At the DFT (PBEsol) level, the (101) surface plane of Cd7 Cu4 Na1 in #127 shows a surface energy of 0.76 J/m².